Calculations on PbBiO(PO4) in C2/m with r2SCAN yield a net magnetization of 0.00 μB per atom.